Crystal, Symmetry, Functional, States at the Fermi level per eV per atom of its element (Sm 5d), States at the Fermi level per eV per atom of its element (Cu 3d), States at the Fermi level per eV per atom of its element (Sn 5s), States at the Fermi level per eV per atom of its element (Sn 5p)
Sn2Cu2Sm, P4/nmm, r2SCAN, 0.52, 0.095, 0.051, 0.30